Simulation summary

WC in P-6m2, Au_W by DFT-r2SCAN -> Bader charge of Au 0.01 e, magnetic moment of Au 0 μB, relaxation volume 3.2 Å³, shortest Au-C distance 2.34 Å, shortest Au-W distance 2.82 Å
ZrB2 in P6/mmm, Au on Zr's site by DFT-r2SCAN -> Bader charge of Au -0.14 e, magnetic moment of Au 0 μB, relaxation volume 1.8 Å³, shortest Au-B distance 2.42 Å, shortest Au-Zr distance 2.90 Å